Calculated properties

1. Fe3Ga2 (R-3m), (11-20) surface, 8.1 Å film: PET-OMat-S (machine-learned potential) surface energy 1.54 J/m²
2. RbScTe2 (P63/mmc), (11-20) surface, 4.3 Å film: HSE06 surface energy 0.21 J/m²
3. Sc3Ir2In3 (P-62m), (10-10) surface, 19.2 Å film: BEEF-vdW (remark: doubtful: it includes the strain energy of another functional's geometry) surface energy 1.44 J/m²
4. NiAuSnBi (P3m1), (11-20) surface, 6.3 Å film: MACE-MPA-0 (machine-learned potential) surface energy 0.65 J/m²
5. Hf₃Mn₂Ag (110) (P4/mmm, #123), 6.6 Å film: PET-OMat-S (machine-learned potential) surface energy 1.83 J/m²
6. tetragonal CaCl₂ (101), 6.9 Å film: PET-OMAD-S (machine-learned potential) surface energy 0.29 J/m²
7. Y₃Pt (100) (Pnma, #62), 3.5 Å film: MACE-MPA-0 (machine-learned potential) surface energy 1.07 J/m²
8. Ca₂Ag (101̄0) (P6̄2m, #189), 21.2 Å film: GAM (remark: doubtful: it includes the strain energy of another functional's geometry) surface energy 0.66 J/m²
9. LaBi₂Sb₂ (001) (Cmcm, #63), 9.5 Å film: LDA (remark: doubtful: it includes the strain energy of another functional's geometry) surface energy 0.53 J/m²
10. Ca₂Ni (100) (Cmcm, #63), 8.3 Å film: PBEsol surface energy 0.74 J/m²
11. Sb₃Te₂ (112̄0) (R3̄m, #166), 10.5 Å film: r2SCAN surface energy 0.44 J/m²
12. Ge₄S₂SeTe (112̄0) (R3m, #160), 9.8 Å film: PET-OMat-S (machine-learned potential) surface energy 0.26 J/m²
13. Cs4Cl3Br (I4/mmm), (100) surface, 3.5 Å film: PBEsol surface energy 0.11 J/m²
14. Pt₅Ni₄Cu (110) (P4/mmm, #123), 7.6 Å film: HSE06 (remark: doubtful: it includes the strain energy of another functional's geometry) surface energy 1.80 J/m²
15. Sc₆Ru₅Ge (001) (Immm, #71), 6.7 Å film: r2SCAN surface energy 2.26 J/m²
16. Hg₃SSe₂ (010) (Cc, #9), 19.3 Å film: LDA (remark: doubtful: it includes the strain energy of another functional's geometry) surface energy 0.34 J/m²
17. CaLa₂Zn (001) (Immm, #71), 6.1 Å film: PBEsol surface energy 1.05 J/m²
18. PdTl2 (I4/mcm), (101) surface, 10.9 Å film: PBEsol surface energy 0.62 J/m²
19. Zr₄ZnSb (101) (P4/mcc, #124), 4.3 Å film: r2SCAN surface energy 1.42 J/m²
20. Ga₂SnTe (110) (I4̄2d, #122), 8.7 Å film: HISS+SOC (remark: doubtful: it includes the strain energy of another functional's geometry) surface energy 0.53 J/m²
21. Sc₃AuIn₂ (110) (P4/mmm, #123), 9.4 Å film: r2SCAN+SOC (remark: doubtful: it includes the strain energy of another functional's geometry) surface energy 1.09 J/m²
22. CuInS₂ (010) (Pna2₁, #33), 3.9 Å film: LDA (remark: doubtful: it includes the strain energy of another functional's geometry) surface energy 0.60 J/m²
23. LiScIrSb (110) (F4̄3m, #216), 9.0 Å film: PBEsol surface energy 1.27 J/m²
24. VRuNiGa (100) (I4̄m2, #119), 3.8 Å film: LDA (remark: doubtful: it includes the strain energy of another functional's geometry) surface energy 2.55 J/m²